At the r2SCAN+D3(BJ) level, Sb2S3 [P2_1/c, No. 14] (ε_biax = -1.6% in the (010) plane) shows a largest Sb–ligand distance in the first coordination shell of 2.522 Å and a (010) out-of-plane strain of 0.962 %.
At the r2SCAN meta-GGA level, the barium silver gold antimonide Ba2AgAuSb2 [Pc, No. 7] ([100] axis strained uniaxially by +1%) shows a largest Sb–ligand distance in the first coordination shell of 2.783 Å and an average Poisson strain of -0.273 %.
At the r2SCAN meta-GGA level, BaCaBeSb2 [Cmc21] (-1.6% biaxial strain in the (100) plane) shows a largest Sb–ligand distance in the first coordination shell of 2.681 Å and a (100) out-of-plane strain of 1.107 %.